DFT results

γ-polytype InSe (R3m) where P occupies 3.12% of the Se sites, dopant density 5.3 × 10²⁰ cm⁻³, no SOC, bulk layered, periodic neutral dopants at the undoped r2SCAN+rVV10 lattice constants, 3m site beside 3 In, lower half of the layer in z by r2SCAN on r2SCAN+rVV10 geometries (remark: not checked against measurements; another form is close in energy, and other methods may prefer it) -> dopant scattering strength for holes 0.36 eV from the band edge at scattering vector 0.52 Å⁻¹, as rms matrix element times cell volume 200 eV Å³